DFT results

r2SCAN run on tetragonal NbO3Sr in P4/mbm finished: average net Bader charge per Sr atom = 1.63 e, average net Bader charge per Nb atom = 2.48 e, average net Bader charge per O atom = -1.37 e
r2SCAN+U run on PbRhPuO6 in P-31c finished: average net Bader charge per Pb atom = 1.57 e, average net Bader charge per Rh atom = 1.47 e, average net Bader charge per Pu atom = 2.67 e, average net Bader charge per O atom = -0.95 e
r2SCAN run on orthorhombic AlSrZn in Pnma finished: average net Bader charge per Sr atom = 1.29 e, average net Bader charge per Zn atom = -1.04 e, average net Bader charge per Al atom = -0.25 e
r2SCAN run on tetragonal CoLa2NPd in P4/mmm finished: average net Bader charge per La atom = 1.49 e, average net Bader charge per Co atom = 0.01 e, average net Bader charge per Pd atom = -1.39 e, average net Bader charge per N atom = -1.61 e
r2SCAN run on tetragonal Ag4MnSe4 in I-42m finished: average net Bader charge per Ag atom = 0.32 e, average net Bader charge per Mn atom = 1.05 e, average net Bader charge per Se atom = -0.58 e
r2SCAN run on tetragonal AlHfNSc2 in P4/mmm finished: average net Bader charge per Sc atom = 1.43 e, average net Bader charge per Hf atom = 1.04 e, average net Bader charge per Al atom = -1.82 e, average net Bader charge per N atom = -2.08 e
r2SCAN+rVV10 run on triclinic CuS8Ta4 in P-1 finished: average net Bader charge per Cu atom = 0.57 e, average net Bader charge per Ta atom = 1.79 e, average net Bader charge per S atom = -0.96 e
r2SCAN run on orthorhombic CaCu6Zn6 in Immm finished: average net Bader charge per Ca atom = 1.38 e, average net Bader charge per Cu atom = -0.27 e, average net Bader charge per Zn atom = 0.04 e
r2SCAN+rVV10 run on orthorhombic BiCuS2 in Pnma finished: average net Bader charge per Bi atom = 1.18 e, average net Bader charge per Cu atom = 0.55 e, average net Bader charge per S atom = -0.87 e
r2SCAN+rVV10 run on monoclinic C16H16S8 in P21/c finished: average net Bader charge per C atom = -0.32 e, average net Bader charge per H atom = 0.07 e, average net Bader charge per S atom = 0.49 e
r2SCAN run on Hf6C2ON3 in C2/m finished: average net Bader charge per Hf atom = 2.00 e, average net Bader charge per C atom = -2.30 e, average net Bader charge per O atom = -1.51 e, average net Bader charge per N atom = -1.97 e
r2SCAN+U run on tetragonal As2HfMnO8 in I-4m2 finished: average net Bader charge per Mn atom = 1.64 e, average net Bader charge per Hf atom = 2.82 e, average net Bader charge per As atom = 2.84 e, average net Bader charge per O atom = -1.27 e
r2SCAN run on orthorhombic Cu2LaNi3 in Cmmm finished: average net Bader charge per La atom = 1.43 e, average net Bader charge per Ni atom = -0.32 e, average net Bader charge per Cu atom = -0.23 e
r2SCAN run on orthorhombic CoPaPb2S5 in Cmc21 finished: average net Bader charge per Pb atom = 1.11 e, average net Bader charge per Co atom = 0.70 e, average net Bader charge per Pa atom = 2.25 e, average net Bader charge per S atom = -1.03 e
r2SCAN+U run on orthorhombic Cl7Cs2Pu2 in Cmmm finished: average net Bader charge per Cs atom = 0.88 e, average net Bader charge per Pu atom = 1.86 e, average net Bader charge per Cl atom = -0.78 e
r2SCAN run on cubic ordered Hf0.5Zr0.5W2 in F-43m finished: average net Bader charge per Hf atom = 1.53 e, average net Bader charge per Zr atom = 1.55 e, average net Bader charge per W atom = -0.77 e